First-principles data

## orthorhombic MoZr2Si6 (space group #21), (0 0 1) surface plane, film thickness 6.7 Å
r2SCAN results
density of states within about 0.2 eV of the Fermi energy: 0.557 states/eV per atom